DFT results

Within DFT-r2SCAN, LaYZn2Ge2 [P6_3/mmc] is found to have a nearest neighbours (Zn–Ge) of 2.47 Å, a nearest neighbours (Y–Ge) of 3.07 Å and a nearest neighbours (La–Zn) of 3.14 Å.
CsKVCl6 [Cm] was studied in r2SCAN+U+rVV10, where its nearest neighbours (V–Cl) equals 2.31 Å, its nearest neighbours (K–Cl) equals 3.31 Å and its nearest neighbours (Cs–Cl) equals 3.44 Å.
Within r2SCAN+rVV10, Cs2VTe2S [C2/m] is found to have a nearest neighbours (V–S) of 2.23 Å, a nearest neighbours (V–Te) of 2.50 Å and a nearest neighbours (Cs–S) of 3.63 Å.
C8H14Cu2N6O5 [C2/c] was studied in r2SCAN+rVV10, where its nearest neighbours (O–H) equals 0.97 Å, its nearest neighbours (N–H) equals 1.02 Å, its nearest neighbours (C–H) equals 1.09 Å, its nearest neighbours (C–N) equals 1.19 Å, its nearest neighbours (C–O) equals 1.19 Å and its nearest neighbours (Cu–N) equals 1.89 Å.
Within r2SCAN+rVV10, LiSnBr3 [Cmc2_1] is found to have a nearest neighbours (Li–Br) of 2.48 Å and a nearest neighbours (Sn–Br) of 2.74 Å.
Zr6ON5 [C2/m] was studied in DFT-r2SCAN, where its nearest neighbours (Zr–N) equals 2.21 Å and its nearest neighbours (Zr–O) equals 2.37 Å.
UPtGa [P-62m] was studied in DFT-r2SCAN, where its nearest neighbours (Pt–Ga) equals 2.66 Å and its nearest neighbours (U–Pt) equals 2.95 Å.
HfZrCo2Zn [Imm2] was studied in DFT-r2SCAN, where its nearest neighbours (Co–Co) equals 2.23 Å, its nearest neighbours (Co–Zn) equals 2.51 Å, its nearest neighbours (Zr–Co) equals 2.59 Å and its nearest neighbours (Hf–Co) equals 2.62 Å.
Within DFT-r2SCAN, RbCeCu2P2 [P-3m1] is found to have a nearest neighbours (Cu–P) of 2.35 Å, a nearest neighbours (Ce–P) of 3.01 Å and a nearest neighbours (Rb–Cu) of 3.52 Å.
CoBe3 [I4/mmm] was studied in DFT-r2SCAN, where its nearest neighbours (Be–Be) equals 2.18 Å and its nearest neighbours (Co–Be) equals 2.18 Å.
MnAu5Zn [P4/mmm] was studied in DFT-r2SCAN, where its nearest neighbours (Au–Zn) equals 2.61 Å, its nearest neighbours (Au–Au) equals 2.87 Å and its nearest neighbours (Mn–Au) equals 2.87 Å.
Within DFT-r2SCAN, MnPdCuGa [F-43m] is found to have a nearest neighbours (Cu–Ga) of 2.62 Å, a nearest neighbours (Mn–Pd) of 2.62 Å and a nearest neighbours (Pd–Ga) of 2.62 Å.
Sr2Ni(BO3)2 [C2/m] was studied in r2SCAN+U, where its nearest neighbours (B–O) equals 1.37 Å, its nearest neighbours (Ni–O) equals 2.07 Å and its nearest neighbours (Sr–O) equals 2.57 Å.
Cs3MoF7 [P4/mbm] was studied in r2SCAN+U, where its nearest neighbours (Mo–F) equals 1.94 Å and its nearest neighbours (Cs–F) equals 2.95 Å.
Cs2ThAt6 [Fm-3m] was studied in r2SCAN+rVV10, where its nearest neighbours (Th–At) equals 3.15 Å and its nearest neighbours (Cs–At) equals 4.32 Å.
Nb2WB2 [P4/mbm] was studied in DFT-r2SCAN, where its nearest neighbours (B–B) equals 1.90 Å, its nearest neighbours (Nb–B) equals 2.44 Å and its nearest neighbours (W–B) equals 2.48 Å.